Calculated properties

## Ir₂HfAl (space group #123)
DFT-r2SCAN results
spectral reflectance R(λ) at 450 nm: 48 %
spectral reflectance R(λ) at 550 nm: 44 %
spectral reflectance R(λ) at 633 nm: 41 %
spectral reflectance R(λ) at 650 nm: 41 %